First-principles data

Task: estimate the r²SCAN result for Pb$_\text{Cu}$ in Cu2 In2 S3 Te1 (space group C2, no. 5) (1 in 8).
Answer: substitution energy 1.16 eV

Task: estimate the GGA-PBEsol result for Cu$_\text{Au}$ (next to 7 Au and 3 In) in Au7 In3 (space group P$\bar{3}$c1, no. 165) (1 in 42).
Answer: substitution energy 0.12 eV

Q: What does GGA-PBEsol give for Sr substituting for Ba in Ba4Sb3 (space group I-43d) (1 in 16)?
A: The substitution energy is 0.09 eV.

Task: estimate the PET-OMat-S (machine-learned potential) result for Ag substituting for Ir (4-fold site) in La2Ir3CuP4 (space group C222) (1 in 9).
Answer: substitution energy 0.46 eV

Q: What does GGA-PBEsol give for Zn substituting for Mg (13-fold site) in Mg6RhAg (space group C2/m) (1 in 24)?
A: The substitution energy is 0.16 eV.

Task: estimate the r²SCAN result for La substituting for Nb in D022 NbAl3 (space group I4/mmm) (1 in 9).
Answer: substitution energy 3.03 eV

Q: What does r²SCAN give for Ta substituting for W in Nb4W2RuCu (space group R-3m) (1 in 8)?
A: The substitution energy is 0.10 eV.

Task: estimate the PET-OMAD-S (machine-learned potential) result for Te$_\text{Se}$ (next to 1 Nb and 2 Zr) in a sheet of Nb1 Se6 Zr2 (1 in 18).
Answer: substitution energy 0.67 eV

Task: estimate the rev-vdW-DF2 result for Ga substituting for Sn (site 1 of 2) in Pb2Sn4S3Se3 (space group P2/m) (1 in 8) (remark: doubtful: it includes the strain energy of another functional's geometry).
Answer: substitution energy 0.46 eV

Task: estimate the SevenNet-0 (machine-learned potential) result for Al$_\text{Pt}$ in Pt1 Rh1 Sr6 (space group P$\bar{3}$1c, no. 163) (1 in 4).
Answer: substitution energy 2.41 eV

Task: estimate the HSE result for In$_\text{Sn}$ (site 1 of 2) in Mo1 Re1 S8 Sn2 (space group P1, no. 1) (1 in 6) (remark: doubtful: it includes the strain energy of another functional's geometry).
Answer: substitution energy 0.07 eV

Task: estimate the r2SCAN+D3(BJ)-ATM result for Mo$_\text{Nb}$ in monoclinic indium niobate (1 in 4).
Answer: substitution energy 3.40 eV

Task: estimate the DFT-LDA result for Bi$_\text{Hg}$ in cinnabar-type mercury telluride (1 in 12).
Answer: substitution energy 0.28 eV

Task: estimate the r²SCAN result for S$_\text{P}$ in As1 Ga4 N1 P2 (space group P$\bar{4}$m2, no. 115) (1 in 8).
Answer: substitution energy 0.10 eV

Task: estimate the HSE result for Au substituting for Zn (site 2 of 2) in Zn3V2O8 (space group Cmce) (1 in 6).
Answer: substitution energy 4.83 eV

Task: estimate the r²SCAN result for Cd substituting for Pd in ZrPdSi (space group Pnma) (1 in 8).
Answer: substitution energy 2.31 eV